Simulation summary

Compound	Space group	Method	Undoped Seebeck coefficient (best conducting, 600 K) [μV/K]	Undoped Seebeck coefficient (best conducting, 900 K) [μV/K]	Undoped Seebeck coefficient (second, 600 K) [μV/K]	Undoped Seebeck coefficient (second, 900 K) [μV/K]	Undoped Seebeck coefficient (third, 600 K) [μV/K]	Undoped Seebeck coefficient (third, 900 K) [μV/K]
PtGeSe4	C2/m	HSE06+SOC	618	420	-195	-105	-279	-124